First-principles data

Task: estimate the r2SCAN result for an H atom (neighbours Zn at 1.66 Å (which has 3 O), Zn at 1.72 Å (5 O); nearest O at 2.39 and 2.65 Å) at interstitial H (charge -1; as H on metal; nearest metals Zn at 1.7 Å, Zn at 1.7 Å, Zn at 2.6 Å, Zn at 2.7 Å and Zn at 2.9 Å) in amorphous oxide of In and Zn in the atomic ratio 1:2 (remark: such values missed their lab check, which had only other elements; a learned potential made the glass; usually not the lowest form at this charge; includes a lasting rearrangement of the glass).
Answer: C_Q (e²qQ/h) of ²H -0.039 MHz and asymmetry ηQ of the quadrupole coupling tensor 0.85